Calculated properties

## MoCl5 on θ = 0.25 ML O (hcp hollows, 2×2) on Ru(0001), coverage 0.99 × 10¹⁴ cm⁻², molecular state
r2SCAN+rVV10 results
remark: at best metastable, as a reacted form is lower in r2SCAN+rVV10
shortest bond from adsorbate Cl to surface Ru: 2.43 Å
shortest bond from adsorbate Mo to surface O: 2.06 Å
largest-magnitude change in Mo-Cl bond length on adsorption (signed): 0.391 Å